Calculated properties

Hf single atom on a free-standing 1H-MoSe2 monolayer with a single O-for-Se substitution in the top Se layer, at the lowest-energy site
functional: r²SCAN+rVV10
remark: at its deepest site the atom has taken the place of one Mo, which it pushed off; a lower state that displaces an atom of the sheet isn't counted
shortest Hf-Mo distance: 2.59 Å